Computed values

BiCo2O6 in P-31m, neutral Co interstitial (Co_i), 27-atom cell, μ_i = μ_i(pure element)
functional: DFT-PBEsol
remark: doubtful
formation energy: -1.60 eV

Se2Te2TiZr in P3m1, neutral vacancy on the Te sublattice (V_Te) (next to 3 Zr), 24-atom cell, μ_i = μ_i(pure element)
functional: rev-vdW-DF2
formation energy: 2.72 eV

InLa2Pd4Zn3 in P-4m2, neutral La on the Pd site (La_Pd) (site 1 of 3), 30-atom cell, μ_i = μ_i(pure element)
functional: DFT-HSE06
remark: doubtful: it includes the strain energy of another functional's geometry
formation energy: 2.44 eV

Al2BaS2Se2 in Cccm, neutral vacancy on the Se sublattice (V_Se), 42-atom cell, μ_i = μ_i(pure element)
functional: DFT-PBEsol
formation energy: 3.22 eV

C5NbTa2V2 in R3m, neutral Nb on the Ta site (Nb_Ta) (site 2 of 2), 40-atom cell, μ_i = μ_i(pure element)
functional: r2SCAN+SOC
formation energy: 0.07 eV

La2Ir4GaSi3 in P-4m2, neutral Si vacancy (5-fold site), 30-atom cell, from the pure elements
functional: r2SCAN+SOC
remark: doubtful: it includes the strain energy of another functional's geometry
formation energy: 3.63 eV

Mo3N7TaW3 in Cm, neutral vacancy on the W sublattice (V_W) (site 2 of 3), 42-atom cell, μ_i = μ_i(pure element)
functional: TM
remark: doubtful: it includes the strain energy of another functional's geometry
formation energy: -1.48 eV

Ti3Ta2NbRu6 in P4mm, neutral Ta vacancy (next to 8 Ru, 4 Ta and 2 Ti), 24-atom cell, from the pure elements
functional: DFT-PBEsol
formation energy: 1.42 eV

IrRu4 in R-3m, neutral vacancy on the Ir sublattice (V_Ir), 35-atom cell, Ru-rich growth conditions
functional: r2SCAN+D3(BJ)-ATM+SOC
formation energy: 2.85 eV

AsIRa2 in R-3m, neutral vacancy on the I sublattice (V_I), 28-atom cell, μ_i = μ_i(pure element)
functional: rev-vdW-DF2
remark: doubtful: it includes the strain energy of another functional's geometry
formation energy: 3.94 eV

PbSn2Te3 in Immm, neutral vacancy on the Pb sublattice (V_Pb), 30-atom cell, μ_i = μ_i(pure element)
functional: PET-OMat-S (machine-learned potential)
formation energy: 0.76 eV

BaPd6Si4 in P-6m2, neutral vacancy on the Si sublattice (V_Si) (9-fold site), 33-atom cell, μ_i = μ_i(pure element)
functional: DFT-HSE06
remark: doubtful: it includes the strain energy of another functional's geometry
formation energy: 1.80 eV

Ge6Ti2V in C222, neutral vacancy on the Ti sublattice (v_Ti), 36-atom cell, μ_i = μ_i(pure element)
functional: DFT-PBEsol
formation energy: 3.24 eV

NiPd3S4 in P4_2/m, neutral vacancy on the S sublattice (V_S), 32-atom cell, μ_i = μ_i(pure element)
functional: DFT-HSE06
remark: doubtful: it includes the strain energy of another functional's geometry
formation energy: 3.35 eV

barium nitride hydride in R3m, neutral H interstitial (H_i), 28-atom cell, μ_i = μ_i(pure element)
functional: DFT-HSE06
remark: doubtful: it includes the strain energy of another functional's geometry
formation energy: 0.16 eV

Rh6Si4Y in P-6m2, neutral vacancy on the Si sublattice (V_Si) (9-fold site), 33-atom cell, μ_i = μ_i(pure element)
functional: DFT-r2SCAN
formation energy: 4.46 eV